First-principles data

Q: What does DFT-r2SCAN give for a random solid solution of Ni3Ge0.75Ga0.25 (space group Pm-3m)?
A: The volume is 11.0 Å³ per atom.